Simulation summary

formula & system & theory & remark & result \\
\hline
amorphous In-Ga-Zn-O (In:Ga:Zn = 4:2:3) & Ga atom (neighbours O at 1.84, 1.84, 1.86 and 1.89 Å; nearest metal In at 2.99 Å), non-defective cell, melt-quench realization 1 & r2SCAN ΔSCF & not checked against measurements; a learned potential made the glass & Ga 2p core-level binding energy shift relative to the Ga average in the defect-free film 0.13 eV \\
Hf0.5Zr0.5O2 in the polar orthorhombic Pca2_1 structure with La replacing 6.25% and Ge replacing 3.12% of the cations, charge-balanced by vacancies on 1.56% of the O sites & fully relaxed (zero stress), one Zr15Hf14La2GeO63 SQS realization, single ferroelectric domain, Voigt axes 1 ∥ long lattice vector and 3 ∥ P counted from fluorite & r2SCAN+rVV10 & not checked against measurements & 33 component of the piezoelectric stress tensor e -1.24 C/m²; 31 component of the piezoelectric stress tensor e -1.22 C/m²; 32 component of the piezoelectric stress tensor e -1.29 C/m²; 15 component of the piezoelectric stress tensor e -0.11 C/m²; 24 component of the piezoelectric stress tensor e 0.73 C/m² \\
shorted metal-ferroelectric-metal structure of Pca2_1 Hf0.5Zr0.5O2(001) with Mo(110) as top and bottom electrodes & 8 cation planes thick, ordered alloy, at -1% biaxial strain, bcc Mo strained to fit the film, abrupt single-domain model, polarization counted from cubic fluorite, at the interface that the polarization points away from & r2SCAN+rVV10 & not checked against measurements & surface density of contacts between the film's Zr and the electrode's Mo 12.9 per nm²; shortest contact distance between film Zr and electrode Mo atoms 3.08 Å; average Zr(film)–Mo(electrode) contact distance 3.36 Å \\
amorphous In-Ga-Zn-O (In:Ga:Zn = 2:3:1) & O atom (neighbours Ga at 1.90 Å (which has 3 O), Ga at 1.93 Å (5 O), In at 2.32 Å (3 O), In at 2.33 Å (5 O); 2.24 Å from the defect) at an O vacancy holding one H (charge -1; as H on metal; the missing O was bonded to 2 In and 1 Ga; nearest metals Ga at 1.8 Å, In at 2.2 Å, In at 2.2 Å, Ga at 3.4 Å and In at 3.5 Å) & HSE06 ΔSCF on r2SCAN geometries & not checked against measurements; a learned potential made the glass; it may ionize in a larger cell; metals trap two of the electrons, and in HSE06 such forms are almost never as stable as charge +1; includes a lasting rearrangement of the glass; without the cell's charged background, about 0.2 eV higher per unit of positive charge & O 1s core-level binding energy shift relative to the O average in the defect-free film 0.48 eV \\